DFT results

crystal & case & theory & remark & result \\
\hline
hydrogenated amorphous silicon, with 10% H (modelled as H12Si108) & reaction Si-H + NH3 → Si-NH2 + H2 of one molecule with one Si-H bond, at one 1.51 Å bond picked for a low product, with the attacked Si bonded to 1 H and 3 Si, and the leaving H to 1 Si, in the product & r2SCAN+rVV10 & a learned potential made the glass & distance from the attacked Si to the molecule's N 1.75 Å \\
amorphous indium-gallium oxide (3:1 In:Ga) & In atom (bonded to 5 O; 3.86 Å from the defect) at an O vacancy (charge 0; the missing O was bonded to 2 In and 2 Ga; nearest metals Ga at 1.5 Å, Ga at 1.7 Å, In at 2.5 Å, In at 2.7 Å and In at 3.6 Å) & DFT-r2SCAN & not checked against measurements; a learned potential made the glass; with the core hole its sign may differ & initial-state In 1s binding-energy shift (relative to its element's mean in the defect-free film) 0.14 eV; initial-state In 1s binding-energy shift (relative to the same atom without the defect) -0.12 eV \\